DFT results

formula	space group	system	functional	result
Al3NiCoCu	P3m1	-	DFT-PBEsol	DOS within ~0.2 eV of EF 0.422 states/eV per atom
SnSiGe2	Cm	-3% biaxial strain in the (100) plane	DFT-PBEsol	energy difference ΔE with respect to the unstrained lattice 19.57 meV per atom; mean in-plane stress (negative in compression) -4.157 GPa
NbTi3O8	P2/m	+2% biaxial strain in the (010) plane	DFT (r2SCAN)	energy difference ΔE with respect to the unstrained lattice 9.533 meV per atom; mean in-plane stress (negative in compression) 7.319 GPa
Hf3ZrN2	Cc	-	DFT-PBE	D_calc 11.52 g/cm3; mean distance to the closest neighbouring atom 2.240 Å; a 6.547 Å; lattice parameter b 10.75 Å; length of lattice vector c 6.284 Å; cell angle beta (conventional cell) 121.4 degrees